DFT results

monoclinic AgAuCu4 [C2/m] / optB86b-vdW / average DOS within approximately ±0.4 eV of the Fermi level: 0.281 states/eV per atom
D024 TiPt3 [P63/mmc], -2% biaxial strain parallel to (0001) / GGA-PBEsol (remark: doubtful: the average over energy may be far from the value at the Fermi level itself, and can even change the other way) / average DOS within approximately ±0.4 eV of the Fermi level: 0.553 states/eV per atom
orthorhombic iridium monosilicide / SCAN / average DOS within approximately ±0.4 eV of the Fermi level: 0.412 states/eV per atom
orthorhombic Sr2HfZrP4 [Cmmm], P2/m-type order, 62% pairs of dissimilar atoms / r²SCAN / average DOS within approximately ±0.4 eV of the Fermi level: 0.221 states/eV per atom / energy difference ΔE with respect to the P2/m arrangement having 46% dissimilar-atom pairs: 355.6 meV atom⁻¹
MnAu5 [Pmmn], spins ferromagnetic / LDA / average DOS within approximately ±0.4 eV of the Fermi level: 0.404 states/eV per atom / spin polarization near the Fermi level: -30.71 % / max. atomic spin moment m_s: 3.832 Bohr magnetons
orthorhombic Sc3Ti3Rh4In6 [Amm2], lattice fixed to that of Hf3Sc3Rh4In6 / r²SCAN / average DOS within approximately ±0.4 eV of the Fermi level: 0.625 states/eV per atom
Hf2NiCu3AlGa [P3m1] / r²SCAN / average DOS within approximately ±0.4 eV of the Fermi level: 0.396 states/eV per atom
orthorhombic HfZr2Ru4Ge2Si2 [Immm], lattice fixed to that of HfZr2Ni4Ge2Si2 / GGA-PBEsol / average DOS within approximately ±0.4 eV of the Fermi level: 0.540 states/eV per atom / Voigt–Reuss–Hill shear modulus: 76.10 GPa / modulus of elasticity (Hill average): 210.1 GPa / Poisson's ratio ν_H in the Hill approximation: 0.381 / longitudinal wave speed c_L in a polycrystal: 6.203 km/s / shear sound speed (polycrystalline): 2.723 km/s
hexagonal MnIn2Al6 [P-62c] / BEEF-vdW / average DOS within approximately ±0.4 eV of the Fermi level: 0.468 states/eV per atom / spin polarization near the Fermi level: -9.92 % / max. atomic spin moment m_s: 3.001 Bohr magnetons
Ba4Ir4Ga2SiGe [I4mm], on the lattice of Ca4Ir4Ga2SiGe / GGA-PBEsol / average DOS within approximately ±0.4 eV of the Fermi level: 0.520 states/eV per atom
tetragonal Hg3Sn3S2Te4 [P4mm], lattice fixed to that of Pb3Sn3S2Te4 / TASK / average DOS within approximately ±0.4 eV of the Fermi level: 0.308 states/eV per atom
orthorhombic VMoSi [Pnma], lattice fixed to that of HfMoSi / GGA-PBEsol / average DOS within approximately ±0.4 eV of the Fermi level: 0.974 states/eV per atom
monoclinic Li2MgY3S6 [C2/m], applied [001]–[010] shear of +0.75% / HSE / average DOS within approximately ±0.4 eV of the Fermi level: 0.207 states/eV per atom
orthorhombic Y4AsSb2Se [Cmmm] / HSE / average DOS within approximately ±0.4 eV of the Fermi level: 0.232 states/eV per atom
trigonal In3AsSb2 [P-3m1], uniaxial strain ε = -0.8% along [0001] / r²SCAN / average DOS within approximately ±0.4 eV of the Fermi level: 0.500 states/eV per atom / strain energy: 0.321 meV atom⁻¹ / uniaxial stress σ (positive in tension): -0.417 GPa
PtAu15 [P-6m2] / PBEsol+SOC / average DOS within approximately ±0.4 eV of the Fermi level: 0.360 states/eV per atom